Formula & Case & Functional & Remark & Core-level Ir 4f7/2 binding energy (from the Fermi level, calibrated to one measured line) [eV] & Core-level Ir 4f7/2 binding-energy shift (relative to the substrate's own line) [eV] & Initial-state part of the Ir 4f7/2 shift (relative to the substrate's own line) [eV] & Final-state (screening) part of the Ir 4f7/2 shift (relative to the substrate's own line) [eV] \\
\hline
clean Ir(111) & surface Ir atom (bonded to 9 Ir, and to Ru of the adsorbate; level with the adsorbate-free surface's top heavy atom; one of 2 alike) beside reacted RuCp2 (split into C10H8Ru (on Ir) and 2 × H (on Ir)), coverage = 0.98/nm2 & r²SCAN ΔSCF on r²SCAN+rVV10 geometries & its lab check passed, but had no case like this; other products may be lower & 60.34 & -0.47 & -0.47 & 0.00 \\